Simulation summary

Calculations on the Nb6AsP5 (010) surface [No. 44] (5.0 Å film) with GGA-PBE yield a work function of 4.6 eV.